Q: What does LDA give for a neutral Ta vacancy (site 1 of 2) in Ta3Sn in P4/mmm (32-atom cell)?
A: The density of states N(E) averaged over approximately E_F ± 0.4 eV is 0.748 states/eV per atom.